Calculated properties

Formula, Symmetry, System, Theory, Intraband plasma frequency [eV]
Na4Bi2O, P2/m, "wavelength: 633, thickness: 10", "r²SCAN, from the optical spectrum", 4.84
orthorhombic MnTe5, No. 65, -, "r²SCAN+rVV10, from the optical spectrum", 4.74
Ni2Al3Ge, Pn-3m, -, "r²SCAN, from the optical spectrum", 6.35
hexagonal Mg2CoH6, No. 186, -, "r²SCAN, from the optical spectrum", 3.16
LiB4, Immm, -, "r²SCAN, from the optical spectrum", 8.37
trigonal Ag6Al7O12, No. 162, -, "r²SCAN, from the optical spectrum", 2.68
trigonal YSiI, No. 164, -, "r²SCAN, from the optical spectrum", 3.97
monoclinic W4MoReO16F2, No. 12, -, "r²SCAN, from the optical spectrum", 3.54
orthorhombic NaW3O8, No. 51, -, "r²SCAN, from the optical spectrum", 3.88
Ca2Hf2ON3, R-3m, -, "r²SCAN, from the optical spectrum", 4.18
cubic Cs2BaSb, No. 216, -, "r²SCAN, from the optical spectrum", 3.34
tetragonal Pt5SiSb, No. 123, -, "r²SCAN, from the optical spectrum", 3.77
Mo2C8O2NCl4, Amm2, "wavelength: 633, thickness: 10", "PBEsol, from the optical spectrum", 3.32
Sc19Zr8N26, Fm-3m, -, "r²SCAN, from the optical spectrum", 4.37
orthorhombic Rb3Au4, No. 63, -, "r²SCAN, from the optical spectrum", 3.16
orthorhombic Na5Sb, No. 59, -, "r²SCAN, from the optical spectrum", 1.67
cubic Cu12Be3Si4, No. 220, "wavelength: 633, thickness: 10", "r²SCAN, from the optical spectrum", 3.85
trigonal Mg2ScS3, No. 164, -, "r²SCAN+rVV10, from the optical spectrum", 2.27
Hg2TeF5, C2, "wavelength: 633, thickness: 10", "r²SCAN, from the optical spectrum", 3.06
Cu11Zn3GeS15, Cm, "wavelength: 555, thickness: 200", "r²SCAN, from the optical spectrum", 2.37
trigonal Ba15O14, No. 164, -, "r²SCAN, from the optical spectrum", 1.22
Cu3ZnMnS5, R3m, "wavelength: 555, thickness: 200", "r²SCAN, from the optical spectrum", 2.57
cubic Ta8CN7, No. 225, -, "r²SCAN, from the optical spectrum", 7.89
rhombohedral La4TiNb4O15, No. 167, "wavelength: 633, thickness: 10", "r²SCAN, from the optical spectrum", 2.45
rhombohedral Mg3TaO2N2, No. 166, -, "r²SCAN, from the optical spectrum", 3.92
hexagonal Zr5Al3C, No. 193, -, "r²SCAN, from the optical spectrum", 3.45
rhombohedral Tl3HfS2, No. 160, -, "r²SCAN+rVV10, from the optical spectrum", 4.45
hexagonal In2NbS2, No. 194, -, "r²SCAN, from the optical spectrum", 4.92
monoclinic TaV5C4, No. 12, -, "r²SCAN, from the optical spectrum", 2.74
GeTe2, P-3m1, "wavelength: 1240, thickness: 10", "r²SCAN, from the optical spectrum", 8.26
trigonal Li15Mg9Pd11AgSn12, No. 156, -, "r²SCAN+rVV10, from the optical spectrum", 5.14
orthorhombic LaTiN2, No. 62, "wavelength: 5000, thickness: 10", "r²SCAN, from the optical spectrum", 2.43